With ωB97X-D3(BJ), we obtain for gaseous PtF3 (name: platinum trifluoride) a shortest distance from the central platinum atom to a ligand fluorine atom of 1.858 Å, a longest Pt–F distance from the central atom to a ligand of 1.875 Å, a min ∠F-Pt-F of 92 degrees and a widest F–Pt–F angle of 175 degrees.